[r²SCAN+rVV10] C11H12F6 (P-1): formation energy per atom = -0.58 eV per atom